{"formula": "SrVF4", "sg": "Cmc2_1", "xc": "r2SCAN+U", "enthalpy of formation [eV atom⁻¹]": -3.59}
{"formula": "SrOs2O6", "sg": "Pmma", "xc": "DFT (r2SCAN)", "enthalpy of formation [eV atom⁻¹]": -1.61}
{"formula": "Mg9V7O16", "sg": "C2/m", "xc": "r2SCAN+U", "energy lowering from the most stable collinear to a spiral spin structure [meV per magnetic atom]": 6.9, "angular deviation δθ from collinearity for the nearest twisted spin pair in the magnetic spiral [deg]": 75}
{"formula": "ZnGeSiO5", "sg": "C2/c", "xc": "DFT (r2SCAN)", "enthalpy of formation [eV atom⁻¹]": -2.19}
{"formula": "SrHgSb2O7", "sg": "Imma", "case": "gap: G0W0, wavelength: 589, thickness: 500", "xc": "DFT (r2SCAN)", "calculated Kane energy at the minimum direct band gap [eV]": 0.00}
{"formula": "AgRuTaO5", "sg": "P2_1/c", "xc": "DFT (r2SCAN)", "volumetric mass density [g cm⁻³]": 8.28, "decomposition energy (negative if stable) [meV per atom]": 65, "energy of cohesion [eV atom⁻¹]": 5.69}
{"formula": "Au2AgGa", "sg": "Pmc2_1", "xc": "DFT (r2SCAN)", "enthalpy of formation [eV atom⁻¹]": -0.13}
{"formula": "La2TbTiO6", "sg": "Cmc2_1", "xc": "r2SCAN+U", "volumetric mass density [g cm⁻³]": 6.29, "decomposition energy (negative if stable) [meV per atom]": 91}
{"formula": "MoS4", "sg": "Cmmm", "xc": "rev-vdW-DF2", "mean atomic volume [Å^3/atom]": 17.2}
{"formula": "Tm3Y13O24", "sg": "P1", "xc": "DFT (r2SCAN)", "remark": "4f levels left out", "calculated VBM–CBM gap [eV]": 4.61}
{"formula": "ZrC2N4", "sg": "P2_1/c", "xc": "r2SCAN+rVV10", "enthalpy of formation [eV atom⁻¹]": -0.66}
{"formula": "Mg2Sc2Se5", "sg": "C222", "xc": "r2SCAN+rVV10", "enthalpy of formation [eV atom⁻¹]": -1.75}
{"formula": "VRh2Be", "sg": "Fm-3m", "case": "double counting: fixed, bands: pbesol, kelvin: 600", "xc": "PBEsol+DMFT at 600 K with a fixed double counting", "relative DMFT spectral weight of the magnetic ions at the poorer gap edge (taken as 0 for no gap or a gap set by a wide band) [%]": 0.00}
{"formula": "Cu4Fe2O5", "sg": "C2", "case": "transition: Néel", "xc": "HSE06 fit to orders, Monte Carlo", "T_N (HSE06, fit to magnetic configurations) [K]": 326}
{"formula": "Cr2SnTe5", "sg": "P6_3/mmc", "xc": "r2SCAN+rVV10", "calculated VBM–CBM gap [eV]": 0.00}
{"formula": "silicon dioxide (SiO2)", "sg": "I-42d", "xc": "an optimally tuned hybrid", "calculated VBM–CBM gap [eV]": 10.28, "experiment": "SiO2 (phase not stated): band gap 8.6 eV (bulk)"}